DFT results

r2SCAN+rVV10 predicts that a substrate-free ZrO2 film with a thickness of 6 cation layers, cut parallel to the (001) plane of the polar Pca21 crystal (bulk polarization along c, both surfaces with 1 NH3 adsorbed apiece per 27 Å² cell, surface polarity assigned as cleaved) (remark: not checked against measurements; the film left that phase as it relaxed, and what it became depends on the search) has an ECoN in cation layer 1 (numbered from the positive face of the polarization) of 5.9, an ECoN in cation layer 2 (numbered from the positive face of the polarization) of 6.7, an ECoN in cation layer 3 (numbered from the positive face of the polarization) of 6.8, an ECoN in cation layer 4 (numbered from the positive face of the polarization) of 6.8, an ECoN in cation layer 5 (numbered from the positive face of the polarization) of 6.7 and an ECoN in cation layer 6 (numbered from the positive face of the polarization) of 5.9. r2SCAN+rVV10 predicts that a substrate-free HfO2 film with a thickness of 5 cation layers, cut parallel to the (111) plane of the polar Pca21 crystal (polar axis [001], adsorbates: Cl⁻ (positive face) and H⁺ (negative face), 1 each per 45 Å²) (remark: not checked against measurements) has an ECoN in cation layer 1 (numbered from the positive face of the polarization) of 6.0, an ECoN in cation layer 2 (numbered from the positive face of the polarization) of 6.8, an ECoN in cation layer 3 (numbered from the positive face of the polarization) of 6.8, an ECoN in cation layer 4 (numbered from the positive face of the polarization) of 6.8 and an ECoN in cation layer 5 (numbered from the positive face of the polarization) of 5.9. r2SCAN+rVV10 predicts that a free-standing (010) film of 2 cation layers cut from polar orthorhombic (Pca21) Hf0.5Zr0.5O2 (polar axis c, Hf and Zr in alternate planes, in-plane lattice relaxed, with areas as cut, bare) (remark: not checked against measurements; the film left that phase as it relaxed, and what it became depends on the search) has an eff. coordination no., cation layer 1 from the surface, avg. of both faces of 5.1.